AlC₂LiN₄ [No. 12] was studied in HSE06, on the structure from r2SCAN, where its high-frequency dielectric constant (HSE06) equals 3.41.
Within HSE06, on the structure from r2SCAN, CaMg2N2 [P-3m1] is found to have a high-frequency dielectric constant (HSE06) of 4.93.
Within HSE06, on the structure from r2SCAN, ZnSc2S4 [Fd-3m] is found to have a high-frequency dielectric constant (HSE06) of 6.14.
Within HSE06, on the structure from r2SCAN+rVV10, LaNaS₂ [No. 166] is found to have a high-frequency dielectric constant (HSE06) of 4.66.